DFT results

DFT-r2SCAN run on trigonal Sc9Cd3O2 [P-3m1], (0001) facet finished: surface energy = 1.27 J/m2
DFT-r2SCAN run on tetragonal MnFeCo6 [P4/mmm], (0 0 1) facet finished: surface energy = 2.39 J/m2
DFT-r2SCAN run on tetragonal Fe4Ni5 [I4/mmm], (3 0 1) facet finished: surface energy = 2.18 J/m2
DFT-r2SCAN run on trigonal RbK2TbV2O8 [P-3m1], (0001) facet (remark: may be polar) finished: surface energy = 0.78 J/m2
DFT-r2SCAN run on orthorhombic Rb2Mn3O4 [Ibam], (1 2 3) facet finished: surface energy = 0.51 J/m2
DFT-r2SCAN run on cubic Cu(NH3)Cl [I2_13], (2 1 1) facet finished: surface energy = 0.14 J/m2
DFT-r2SCAN run on tetragonal DyPt2Si2 [P4/nmm], (1 0 0) facet finished: surface energy = 1.41 J/m2
r2SCAN+rVV10 run on tetragonal YPt7Al2 [I4/mmm], (1 1 2) facet finished: surface energy = 2.17 J/m2
r2SCAN+rVV10 run on tetragonal Al2SiTe [I-42d], (1 0 0) facet finished: surface energy = 0.91 J/m2
r2SCAN+rVV10 run on Ca2SiSe4 [Pnma], (121) surface finished: surface energy = 0.60 J/m2
r2SCAN+rVV10 run on γ-S3O9, (2 1 0) facet finished: surface energy = 0.12 J/m2
r2SCAN+rVV10 run on orthorhombic CsMgSbTe3 [Cmc2_1], (0 0 1) facet finished: surface energy = 0.26 J/m2
DFT-r2SCAN run on trigonal Ba2CaO3 [P-3m1], (10-12) facet finished: surface energy = 0.39 J/m2
DFT-r2SCAN run on rhombohedral Zr2Ta2C3 [R-3m], (10-17) facet finished: surface energy = 2.02 J/m2
DFT-r2SCAN run on hexagonal Zr6NiGa2 [P-62m], (21-31) facet finished: surface energy = 1.87 J/m2
DFT-r2SCAN run on orthorhombic Li2CdCl4 [Imma], (0 1 0) facet finished: surface energy = 0.29 J/m2
DFT-r2SCAN run on tetragonal Ba4OF6 [P4_2/nmc], (1 0 1) facet finished: surface energy = 0.45 J/m2
DFT-r2SCAN run on cubic YGa3 [Pm-3m], (2 1 1) facet finished: surface energy = 0.69 J/m2
DFT-r2SCAN run on tetragonal CaCu4Al8 [I4/mmm], (1 0 0) facet finished: surface energy = 1.08 J/m2
DFT-r2SCAN run on Aurivillius-phase SrBi2Ta2O9 [Cmc21], (311) surface finished: surface energy = 1.01 J/m2
DFT-r2SCAN run on tetragonal LuZnAsO [P4/nmm], (1 0 3) facet (remark: may be polar) finished: surface energy = 0.94 J/m2
r2SCAN+rVV10 run on cubic La3BiO [Pm-3m], (2 2 1) facet finished: surface energy = 0.98 J/m2
DFT-r2SCAN run on orthorhombic V2BC [Cmcm], (1 1 1) facet finished: surface energy = 2.33 J/m2
DFT-r2SCAN run on hexagonal Ta5N6 [P6_3/mcm], (11-21) facet finished: surface energy = 2.34 J/m2
r2SCAN+rVV10 run on orthorhombic Li4Ba3As4 [Immm], (0 1 3) facet finished: surface energy = 0.78 J/m2
r2SCAN+rVV10 run on Rb2PtAs2 [Cmcm], (010) surface finished: surface energy = 0.32 J/m2
r2SCAN+rVV10 run on monoclinic SmBi3S6 [P2_1/m], (1 0 -1) facet finished: surface energy = 0.46 J/m2
r2SCAN+rVV10 run on cubic BAs [F-43m], (311) surface (remark: may be polar) finished: surface energy = 2.14 J/m2
r2SCAN+rVV10 run on hexagonal BaTh3As4 [P6_3/mmc], (10-13) facet finished: surface energy = 1.27 J/m2
DFT-r2SCAN run on Ta3Nb3Sn2 [R32], (01-12) surface finished: surface energy = 2.16 J/m2
DFT-r2SCAN run on ScIr3B [Pm-3m], (100) surface finished: surface energy = 2.16 J/m2
r2SCAN+U run on Na2MnO3 [C2/m], (10-1) surface finished: surface energy = 0.74 J/m2